First-principles data

r2SCAN run on Mo5B3 [I4/mcm] finished: hyperbolic window width ΔE = 0.00 eV, chroma C* = 8, L* value = 78, colour coordinate a* = 3, yellowness (b*) = 7, minimum ħω_p over polarizations = 5.47 eV
r2SCAN run on intermetallic Ca2Cu3Ga6 [P-62m, No. 189] finished: hyperbolic window width ΔE = 0.00 eV, chroma C* = 5, L* value = 82, colour coordinate a* = 0.00, yellowness (b*) = 5, minimum ħω_p over polarizations = 3.35 eV
r2SCAN run on Pr3RuCl3 [Pnma] finished: hyperbolic window width ΔE = 0.00 eV, chroma C* = 4, L* value = 66, colour coordinate a* = 3, yellowness (b*) = 1.2, minimum ħω_p over polarizations = 0.69 eV
r2SCAN run on intermetallic In2Sn [C2/m, No. 12] finished: hyperbolic window width ΔE = 0.00 eV, chroma C* = 1, L* value = 95, colour coordinate a* = -1, yellowness (b*) = 0.0, minimum ħω_p over polarizations = 9.36 eV
r2SCAN run on GaNb4S8 [F-43m] finished: hyperbolic window width ΔE = 0.00 eV, chroma C* = 2, L* value = 66, colour coordinate a* = -2, yellowness (b*) = 0.0, minimum ħω_p over polarizations = 1.39 eV
r2SCAN run on B2 terbium antimonide finished: hyperbolic window width ΔE = 0.00 eV, chroma C* = 8, L* value = 68, colour coordinate a* = -6, yellowness (b*) = -6, minimum ħω_p over polarizations = 3.84 eV
r2SCAN run on Ti3P-type Nb3Si finished: hyperbolic window width ΔE = 0.00 eV, chroma C* = 2, L* value = 80, colour coordinate a* = 1, yellowness (b*) = 2, minimum ħω_p over polarizations = 1.96 eV
r2SCAN run on nickel arsenide (Ni7As) [Fm-3m, No. 225] finished: hyperbolic window width ΔE = 0.00 eV, chroma C* = 1, L* value = 84, colour coordinate a* = 0.00, yellowness (b*) = 1, minimum ħω_p over polarizations = 4.22 eV
r2SCAN run on hafnium zirconium carbide (HfZr4C4) [I4/m, No. 87] finished: hyperbolic window width ΔE = 0.00 eV, chroma C* = 4, L* value = 73, colour coordinate a* = -2, yellowness (b*) = 4, minimum ħω_p over polarizations = 3.38 eV
r2SCAN run on intermetallic HfW7 [P4/mmm, No. 123] finished: hyperbolic window width ΔE = 0.00 eV, chroma C* = 3, L* value = 79, colour coordinate a* = 2, yellowness (b*) = 2, minimum ħω_p over polarizations = 6.06 eV
r2SCAN run on intermetallic NiCu3 [Cmmm, No. 65] finished: hyperbolic window width ΔE = 0.00 eV, chroma C* = 5, L* value = 85.6, colour coordinate a* = 0.00, yellowness (b*) = 5, minimum ħω_p over polarizations = 6.55 eV
r2SCAN run on Hf5C4N [C2/m, No. 12] finished: hyperbolic window width ΔE = 0.00 eV, chroma C* = 3, L* value = 67.9, colour coordinate a* = -1, yellowness (b*) = 3, minimum ħω_p over polarizations = 4.64 eV
r2SCAN+rVV10 run on NiAs-type scandium monotelluride finished: hyperbolic window width ΔE = 0.00 eV, chroma C* = 7, L* value = 55, colour coordinate a* = 7, yellowness (b*) = -3, minimum ħω_p over polarizations = 2.76 eV
r2SCAN run on SrIrSi3 [I4mm] finished: hyperbolic window width ΔE = 0.00 eV, chroma C* = 11, L* value = 80, colour coordinate a* = 1, yellowness (b*) = 11, minimum ħω_p over polarizations = 4.08 eV
r2SCAN run on intermetallic PrNi2Bi2 [P4/nmm, No. 129] finished: hyperbolic window width ΔE = 0.00 eV, chroma C* = 10, L* value = 77, colour coordinate a* = -1, yellowness (b*) = 10, minimum ħω_p over polarizations = 3.19 eV
r2SCAN run on lanthanum nickel silicide (LaNi2Si) [Cmcm, No. 63] finished: hyperbolic window width ΔE = 0.00 eV, chroma C* = 6, L* value = 78, colour coordinate a* = -3, yellowness (b*) = 5, minimum ħω_p over polarizations = 3.18 eV